* monoclinic Ba1 Se3 (space group C2/m): DFT (r2SCAN) shortest distance from Ba to another atom 3.394 Å